Computed values

amorphous HfO2 with 6.7 OH per nm², surface Hf atom (bonded to 6 O, and to N of the adsorbate; 3.0 Å below the adsorbate-free surface's top heavy atom) beside the adsorbed product of the step O-H* + Hf(NMe2)4 → O-Hf(NMe2)3* + HNMe2, coverage 0.84 per nm²
functional: PBEsol ΔSCF on r²SCAN+rVV10 geometries
remark: its lab check passed, but had no case like this; one small patch, and a learned potential made the glass; its calibration, in a metal, may not carry over; the product may have lower forms; less sure for a transition metal in a compound
Hf 4f7/2 binding energy (referenced to the vacuum level of the adsorbate-free surface, calibrated to one measured line): 20.66 eV